Calculated properties

Sr$_{2}$FrAtO$_{6}$ (space group R3, #146) was studied in DFT-r2SCAN, where its nearest neighbours (At–O) equals 2.01 Å, its nearest neighbours (Sr–O) equals 2.42 Å and its nearest neighbours (Fr–O) equals 2.88 Å.
Within DFT-r2SCAN, RuLuCa$_{2}$O$_{6}$ (space group P2$_{1}$/c, #14) is found to have a nearest neighbours (Ru–O) of 1.95 Å, a nearest neighbours (Lu–O) of 2.17 Å and a nearest neighbours (Ca–O) of 2.33 Å.
Co3Rh (space group Pmmn) was studied in DFT-r2SCAN, where its nearest neighbours (Co–Co) equals 2.47 Å and its nearest neighbours (Co–Rh) equals 2.54 Å.
Sn$_{12}$Co$_{4}$Y (space group Im-3, #204) was studied in DFT-r2SCAN, where its nearest neighbours (Co–Sn) equals 2.52 Å and its nearest neighbours (Y–Sn) equals 3.41 Å.
Within DFT-r2SCAN, GaAu$_{6}$Y (space group C2/m, #12) is found to have a nearest neighbours (Au–Ga) of 2.59 Å, a nearest neighbours (Au–Au) of 2.81 Å and a nearest neighbours (Y–Au) of 2.89 Å.
Within DFT-r2SCAN, GaRh$_{5}$Ca$_{2}$P$_{2}$ (space group P4/mbm, #127) is found to have a nearest neighbours (Rh–P) of 2.34 Å, a nearest neighbours (Ca–P) of 2.73 Å and a nearest neighbours (Rh–Ga) of 2.75 Å.
Sn$_{2}$NiF$_{6}$ (space group P-3, #147) was studied in r2SCAN+U+rVV10, where its nearest neighbours (Ni–F) equals 2.03 Å and its nearest neighbours (Sn–F) equals 2.28 Å.
Within DFT-r2SCAN, ZnRh$_{2}$ (space group C2/m, #12) is found to have a nearest neighbours (Rh–Rh) of 2.62 Å and a nearest neighbours (Rh–Zn) of 2.62 Å.
Rb3Sr2PaSe6 (space group C2/m) was studied in r2SCAN+rVV10, where its nearest neighbours (Pa–Se) equals 2.81 Å, its nearest neighbours (Sr–Se) equals 3.10 Å and its nearest neighbours (Rb–Se) equals 3.38 Å.
Within DFT-r2SCAN, TaSr$_{2}$CsO$_{5}$ (space group Immm, #71) is found to have a nearest neighbours (Ta–O) of 2.00 Å, a nearest neighbours (Sr–O) of 2.49 Å and a nearest neighbours (Cs–O) of 3.14 Å.
Within r2SCAN+rVV10, Np$_{2}$PaCs$_{3}$Te$_{6}$ (space group C2/m, #12) is found to have a nearest neighbours (Pa–Te) of 3.15 Å, a nearest neighbours (Np–Te) of 3.18 Å and a nearest neighbours (Cs–Te) of 3.77 Å.
C$_{14}$H$_{13}$BrO$_{4}$ (space group P-1, #2) was studied in r2SCAN+rVV10, where its nearest neighbours (C–H) equals 1.08 Å, its nearest neighbours (C–O) equals 1.21 Å, its nearest neighbours (C–C) equals 1.33 Å and its nearest neighbours (C–Br) equals 1.90 Å.